Calculations on FeRh4 (I4/m) with HISS (remark: not the ground state) yield a calculated band gap of 0.00 eV.